| Compound | Symmetry | System | Functional | Remark | Result |
|---|---|---|---|---|---|
| CuAl2Se4 | P-42m | - | DFT-r2SCAN | - | density of states within about 0.4 eV of the Fermi level 0.514 states/eV per atom |
| sodium orthotitanate | P-1 | neutral O vacancy defect (site 3 of 4), 36 atoms per supercell | DFT-r2SCAN | - | calculated widest gap near the Fermi level 2.486 eV; calculated gap between filled and empty levels 1.631 eV |
| Cu11Ga3 intermetallic | Pm | neutral Cu vacancy defect (site 4 of 6), supercell size: 28 atoms, chemical potential limit: Ga-rich | DFT-PBEsol | - | formation energy 0.74 eV |
| calcium niobium platinum germanide (Ca2NbPt3Ge4) | P-4m2 | neutral H in an interstitial position, 30 atoms per supercell | DFT-HSE06 | - | density of states within about 0.4 eV of the Fermi level 0.345 states/eV per atom |
| Hf2Nb2Zn | I4/mmm | (110) surface, 9.4 Å film | optPBE-vdW | - | density of states within about 0.2 eV of the Fermi level 1.050 states/eV per atom |
| Mg4AuZn3 | R-3m | (10-10) surface, 5.3 Å film | DFT-HSE06 | doubtful: it includes the strain energy of another functional's geometry | surface energy 0.75 J/m² |
| CrSb3S8 | R-3m | sheet, 1 layer | DFT-HSE06 | - | net magnetic moment 0.17 μB per atom |
| calcium iridium oxide (Ca4IrO6) | R-3c | Si atom occupying an O lattice site, substituted fraction x = 1/24 | DFT-PBEsol | - | substitution energy 4.88 eV |
| CdSbO3 | R3 | - | DFT-r2SCAN | - | lattice constant a 5.668 Å; lattice constant c 14.58 Å |
| rubidium lead zinc fluoride (Rb2PbZnF6) | Fm-3m | Br atom occupying a F lattice site, substituted fraction x = 1/24 | DFT-HSE06 | - | calculated widest gap near the Fermi level 4.973 eV; calculated gap between filled and empty levels 4.973 eV |
| 6R-TaSe2 | R3m | - | optB88-vdW | - | density of states within about 0.4 eV of the Fermi level 0.556 states/eV per atom |
| aluminum gallium phosphide (Al3Ga2P5) | Imm2 | - | DFT-r2SCAN | - | density 3.055 g/cm³; mean distance to the nearest neighbour 2.364 Å; lattice constant a 3.865 Å; lattice constant b 19.32 Å; lattice constant c 5.463 Å; mean distance from Ga to its 4 nearest neighbours 2.365 Å |
| TaV2N | C2/m | (010) surface, 6.5 Å film | DFT-r2SCAN | - | calculated band gap 0.00 eV |
| strontium iridium oxide (Sr2IrO3) | - | (100) thin film, thickness t ≈ 7 Å (ordered-cell indices), Cu substitution at the outermost Ir sites | DFT-HSE06 | doubtful | spin polarisation near the Fermi level 14.79 %; largest spin moment on one atom 0.520 μB |
| AgCu3Zn4 intermetallic | P4/mmm | - | HISS | - | density of states within about 0.4 eV of the Fermi level 0.196 states/eV per atom |
| B-V2O5 | C2/c | Bi substituting for V, 1 in 8 | optB86b-vdW | doubtful: it includes the strain energy of another functional's geometry | substitution energy 5.95 eV |
| strontium yttrium chromium oxide (SrYCr2O8) | I-4m2 | - | DFT-r2SCAN | - | density of states within about 0.4 eV of the Fermi level 0.362 states/eV per atom; spin polarisation near the Fermi level 96.03 %; largest spin moment on one atom 0.477 μB |
| LaFeCN | P4/nmm | (100) surface, 3.6 Å film | r²SCAN+rVV10 | doubtful | density of states within about 0.2 eV of the Fermi level 0.337 states/eV per atom |
| Cd2Si2PAs3 | C2 | Hg atom occupying a Cd lattice site, substituted fraction x = 1/8 | DFT-HSE06 | - | calculated widest gap near the Fermi level 1.631 eV; calculated gap between filled and empty levels 1.631 eV |
| Nb8Au intermetallic | I4/mmm | (101) facet, 6.4 Å thick | DFT-r2SCAN | - | mean distance to the nearest neighbour 2.679 Å; distance between the film's outermost nuclei 4.809 Å; shortest distance between two atoms 2.642 Å |
| AlGaTe2 | Cm | - | rVV10 | doubtful: it relaxed to a cell whose proportions differ from the given one's by over 8% | hole mass (harmonic mean over directions) 0.170 m_e; shear modulus (Hill average) 14.78 GPa; Young's modulus (Hill average) 37.25 GPa; highest zone-centre vibration of the computed cell 358.1 cm⁻¹; energy of mixing from GaTe and AlTe in the R-3m structure -14.15 meV/atom; Poisson's ratio (Hill average) 0.260 |
| gamma-nickel orthosilicate | - | Sn atom occupying a Ni lattice site, substituted fraction x = 1/8 | DFT (LDA) | doubtful: the moment doesn't fit the electron count, so bands are partly filled on this k-mesh | calculated gap between filled and empty levels 0.000 eV |
| Bi2Pd intermetallic | Fm-3m | neutral Pd vacancy defect, 24 atoms per supercell | DFT-PBEsol | - | density of states within about 0.4 eV of the Fermi level 0.403 states/eV per atom |
| Mg8YAg4 intermetallic | C2/m | - | DFT-HSE06 | - | density of states within about 0.4 eV of the Fermi level 0.421 states/eV per atom |